Task: estimate the PBEsol result for the band of the O-H stretch of hydrogen-bonded OH bonded to Si (the higher in wavenumber of 2 such; one mode per cell) at the reacting site after the step O-H* + RuCpEt(CO)2 → O-Ru(C5H5)(CO)2* + C2H6 on α-cristobalite SiO2(101) with 4.9 single silanols per nm² (1.6 nm² cell) (remark: the product may have lower forms).
Answer: average length of the bonds undergoing the stretching vibration 0.990 Å